The band of the bend of CH bonded to two C and Ru (mixed with the C-C stretch of CH bonded to two C and Ru; the 4th highest in wavenumber of 8 such; 2 modes per cell) at the reacting site after the step Ru(chd)(CO)3 → Ru(chd)(CO)2* + CO (chd = 1,3-cyclohexadiene) on hydroxylated α-cristobalite SiO₂(101) (single silanols, 4.9 OH/nm²) (supercell cross-section 1.6 nm²) was studied in r2SCAN+rVV10 (remark: such values missed their lab check in r2SCAN+rVV10; the product may have lower forms), where its minimum harmonic wavenumber among the band's modes equals 1091 cm^-1 and its upper end of the band's harmonic frequency range equals 1118 cm^-1.